DFT results

formula  space group  system  method  density ρ [g cm⁻³]  cohesive energy E<sub>c</sub> [eV atom⁻¹]  Fermi-level density of states [per eV per atom]
Ta6Be2B10H  P-62m  no spin  r2SCAN  11.83  6.89  0.222